Calculated properties

revPBE run on TiZrSiGe(010) slab (#11), thickness t = 7.4 Å finished: WF = 3.58 eV
r²SCAN run on Heusler Pd2LiGe(110) slab (#225), thickness t = 6.4 Å finished: WF = 3.98 eV